With HSE06 on r²SCAN geometries, we obtain for an O atom (bonded to 2 In and 1 Ga; to 2 In, 1 Ga and 1 Zn without the defect; 4.00 Å from the defect) at an O vacancy holding one H (charge +1; as H on metal; the missing O was bonded to 3 In and 1 Zn; nearest metals In at 1.9 Å, In at 2.2 Å, In at 2.3 Å, Ga at 3.5 Å and Zn at 3.5 Å) in amorphous In-Ga-Zn oxide (In:Ga:Zn = 2:1:1) (remark: such values missed their lab check; a learned potential made the glass; includes a lasting rearrangement of the glass; the sign means little, as η is near 1) a C_Q(¹⁷O) of 3.43 MHz.